Compound  Symmetry  Case  Functional  WF [eV]  experiment
rutile WO2 (100) surface  P4_2/mnm, #136  film thickness 10.0 Å  revPBE  5.6  WO2 (P21/c): work function = 4.95 eV